| crystal | symmetry | system | theory | computed energy gap [eV] |
|---|---|---|---|---|
| trigonal Ge$_2$SbAsTe$_5$ | P3m1, trigonal | (0001) in-plane biaxial strain of +1.5% | rev-vdW-DF2 | 0.17 |
| orthorhombic Si$_2$N$_2$O | Cmc2$_1$, orthorhombic | under uniaxial strain of +3% in the [010] direction | DFT-LDA | 4.69 |